Simulation summary

Crystal; Symmetry; System; Functional; Result
Rb2MnI6(111) surface; Fm-3m; 6.4 Å slab; hybrid DFT (HSE06); ionization potential 6.13 eV
LaPd2GaGe(100) surface; P4/nmm; 8.6 Å slab; hybrid DFT (HSE06); calculated band gap E_g 0.00 eV